Simulation summary

Crystal  System  Theory  Remark  log10 of the equilibrium site occupancy (fraction of sites) by the intact molecule at 250 °C, neglecting reactions
amorphous SiO2 surface bearing 4.1 OH groups per nm²  tris(acetylacetonato)iridium adsorbed on a full inhibitor layer of (dimethylamino)trimethylsilane (bound by SiMe3(NMe2) + H* → SiC3H9* + C2H7N; 2.8 per nm²), supercell area 1.45 nm², p_gas = 10 Pa  transition-state theory on optB88-vdW//r2SCAN+rVV10  not checked against measurements; crowded by its periodic images; one patch of a glass that a learned potential made; the slab has a lower form; with estimated vibrations  -4.0